First-principles data

PBEsol gives CaMg₇SeSTe₆ (space group Pm, #6) a ΔH_f of -1.00 eV/atom.